DFT results

crystal & space group & functional & formation energy per atom [eV/atom] \\
\hline
praseodymium nickel antimonide PrNi$_{2}$Sb$_{2}$ & P4/nmm, #129 & r2SCAN & -0.7 \\